Computed values

ZrP2O6F2, sheet by HSE → calculated widest gap near the Fermi level 6.102 eV, calculated gap between filled and empty levels 6.102 eV
ScNbSi (P4/nmm), (100) surface, 9.6 Å film by GGA-PBEsol → work function 3.77 eV
Si3GeC4 (Amm2) by HSE → hole mass (harmonic mean over directions) 0.756 m_e, energy of mixing from SiC and GeC in the P42/mnm structure 10.77 meV/atom
HfTi4C2N3 (R3m), Nb substituting for Ti (site 3 of 4), 1 in 16 by r²SCAN → lattice constant a 3.076 Å, lattice constant c 37.58 Å, mean distance from the doped site to its 6 nearest neighbours 2.185 Å, change in volume per atom 0.637 %
(100)-oriented Ga$_2$AlN$_2$P surface (Imm2), film 10.2 angstroms in thickness by DFT-LDA → ionization energy 5.65 eV
Pt$_3$Cu$_2$ (P-3m1), Li-for-Cu substitution ($\mathrm{Li_{Cu}}$), 1 out of 14 by HSE → density of states within about 0.4 eV of the Fermi level 0.470 states/eV per atom
Ti$_6$Mo$_2$Al$_3$Co (Cmmm) by EAM (force field) → transverse speed of sound in a polycrystal 2.445 km/s, elastic Debye temperature 319.6 K
Hf$_8$C$_3$N$_2$ (C2/m), B-for-C substitution ($\mathrm{B_{C}}$) (site 2 of 2), 1 out of 6 by GGA-PBEsol → substitution energy 0.98 eV
elpasolite K$_2$LiAlH$_6$, Na-for-Li substitution ($\mathrm{Na_{Li}}$), 1 out of 4 by DD-RSH-CAM → calculated widest gap near the Fermi level 4.473 eV, calculated gap between filled and empty levels 4.473 eV
(10-10)-oriented Ni$_6$Cu$_3$Sn$_2$Sb surface (P-3m1), film 7.2 angstroms in thickness by GGA-PBEsol → surface energy 1.45 J/m²
Mg3NiO4 (Pm-3m), Fe substituting for Ni, 1 in 8 by HSE → calculated gap between filled and empty levels 2.816 eV, net spin moment of the cell 2 μB, largest spin moment on one atom 3.579 μB
Sr$_8$ZnBi$_5$ (I-4), neutral missing Bi atom ($\mathrm{v_{Bi}}$) (site 1 of 2), supercell size: 28 atoms by r²SCAN → mean outward shift of the defect site's first shell of neighbours 0.184 Å, largest shift of a host atom 0.270 Å